SrPt2As2 (P4/nmm) / PBEsol / lattice constant a: 4.432 Å / lattice constant c: 9.971 Å / density: 10.64 g/cm³ / mean distance to the nearest neighbour: 2.675 Å